Simulation summary

When a neutral As vacancy (site 4 of 5) in In5GaNAs5 (P1) (24-atom cell) is calculated with r2SCAN, the average displacement of first-nearest-neighbor atoms away from the defect site is -0.084 Å and the maximum displacement of a host atom from its unrelaxed position is 0.532 Å. We ran r2SCAN on v_Ga^0 in Ti3Co2Ga3 (#157) (24-atom cell) and found that its average displacement of first-nearest-neighbor atoms away from the defect site is 0.018 Å and its maximum displacement of a host atom from its unrelaxed position is 0.099 Å. When Nb_Hf^0 (site 3 of 3) in Hf3Nb3TiC7 (#8) (42-atom cell) is calculated with r2SCAN, the average displacement of first-nearest-neighbor atoms away from the defect site is -0.026 Å and the maximum displacement of a host atom from its unrelaxed position is 0.032 Å. We ran r2SCAN on v_Ir^0 (site 2 of 2) in Ir3CuAl4 (#123) (32-atom cell) and found that its average displacement of first-nearest-neighbor atoms away from the defect site is -0.096 Å and its maximum displacement of a host atom from its unrelaxed position is 0.110 Å. We ran r2SCAN on v_Cu^0 (3-fold site) in covellite copper(II) sulfide (#194) (36-atom cell) and found that its average displacement of first-nearest-neighbor atoms away from the defect site is -0.048 Å and its maximum displacement of a host atom from its unrelaxed position is 0.063 Å. We ran r2SCAN on a neutral B vacancy (6-fold site) in IrB3 (P-6m2) (72-atom cell) and found that its average displacement of first-nearest-neighbor atoms away from the defect site is 0.002 Å and its maximum displacement of a host atom from its unrelaxed position is 0.103 Å. We ran r2SCAN on v_Sn^0 (4-fold site) in La2Rh4CuSn3 (#115) (30-atom cell) and found that its average displacement of first-nearest-neighbor atoms away from the defect site is -0.790 Å and its maximum displacement of a host atom from its unrelaxed position is 0.800 Å. When v_Se^0 (site 2 of 3) in Hg3Se2Te (#25) (24-atom cell) is calculated with r2SCAN, the average displacement of first-nearest-neighbor atoms away from the defect site is -0.102 Å and the maximum displacement of a host atom from its unrelaxed position is 2.182 Å. We ran r2SCAN on a neutral Mg vacancy (12-fold site) in CaMg8Cu4 (C2/m) (26-atom cell) and found that its average displacement of first-nearest-neighbor atoms away from the defect site is -0.047 Å and its maximum displacement of a host atom from its unrelaxed position is 0.339 Å. We ran r2SCAN on v_P^0 (site 3 of 5) in Mo8P5 (#6) (26-atom cell) and found that its average displacement of first-nearest-neighbor atoms away from the defect site is -0.013 Å and its maximum displacement of a host atom from its unrelaxed position is 0.134 Å. We ran r2SCAN+D3(BJ) on v_Se^0 (site 1 of 2) in PtSeTe (#12) (36-atom cell) and found that its average displacement of first-nearest-neighbor atoms away from the defect site is 0.038 Å and its maximum displacement of a host atom from its unrelaxed position is 0.431 Å. When a neutral Co vacancy (16-fold site) in NbCo5 (F-43m) (24-atom cell) is calculated with PBEsol, the average displacement of first-nearest-neighbor atoms away from the defect site is 0.016 Å and the maximum displacement of a host atom from its unrelaxed position is 0.029 Å. When v_As^0 in TiRh5As (#123) (28-atom cell) is calculated with r2SCAN, the average displacement of first-nearest-neighbor atoms away from the defect site is -0.071 Å and the maximum displacement of a host atom from its unrelaxed position is 0.073 Å. We ran r2SCAN on v_N^0 (next to 4 Mo and 2 Nb) in NbMoN2 (#51) (32-atom cell) and found that its average displacement of first-nearest-neighbor atoms away from the defect site is 0.027 Å and its maximum displacement of a host atom from its unrelaxed position is 0.046 Å. We ran r2SCAN on Hf_Y^0 in YHfCo4 (#216) (24-atom cell) and found that its average displacement of first-nearest-neighbor atoms away from the defect site is -0.041 Å and its maximum displacement of a host atom from its unrelaxed position is 0.043 Å. When a neutral S vacancy in Y2TeS (P63/mmc) (32-atom cell) is calculated with r2SCAN, the average displacement of first-nearest-neighbor atoms away from the defect site is 0.011 Å and the maximum displacement of a host atom from its unrelaxed position is 0.043 Å. When La_Pd^0 (site 1 of 3) in La2PtPd5 (#55) (32-atom cell) is calculated with r2SCAN, the average displacement of first-nearest-neighbor atoms away from the defect site is 0.116 Å and the maximum displacement of a host atom from its unrelaxed position is 0.297 Å. When Rh_Ga^0 in RhPdGa (#107) (27-atom cell) is calculated with r2SCAN (remark: doubtful: the result may have an error that comes from the set-up or the analysis), the average displacement of first-nearest-neighbor atoms away from the defect site is 0.003 Å. We ran r2SCAN on v_Ge^0 (site 7 of 7) in Ge7C (#44) (32-atom cell) and found that its average displacement of first-nearest-neighbor atoms away from the defect site is -0.558 Å and its maximum displacement of a host atom from its unrelaxed position is 1.996 Å. We ran r2SCAN on v_Nb^0 in Nb2Pt9Au (#123) (24-atom cell) and found that its average displacement of first-nearest-neighbor atoms away from the defect site is -0.016 Å and its maximum displacement of a host atom from its unrelaxed position is 0.125 Å. We ran r2SCAN on v_Sn^0 in Cd2SnS2Se (#156) (24-atom cell) and found that its average displacement of first-nearest-neighbor atoms away from the defect site is -0.025 Å and its maximum displacement of a host atom from its unrelaxed position is 0.169 Å. When v_Pt^0 (site 5 of 5) in Hf3FePt12 (#123) (32-atom cell) is calculated with r2SCAN, the average displacement of first-nearest-neighbor atoms away from the defect site is -0.051 Å and the maximum displacement of a host atom from its unrelaxed position is 0.115 Å. We ran r2SCAN on v_S^0 in Zr2AgS4 (#141) (28-atom cell) and found that its average displacement of first-nearest-neighbor atoms away from the defect site is -0.412 Å and its maximum displacement of a host atom from its unrelaxed position is 1.865 Å. When v_O^0 (site 3 of 4) in ordered Cd0.25Zn0.75O (#4) (32-atom cell) is calculated with r2SCAN, the average displacement of first-nearest-neighbor atoms away from the defect site is -0.140 Å and the maximum displacement of a host atom from its unrelaxed position is 0.538 Å.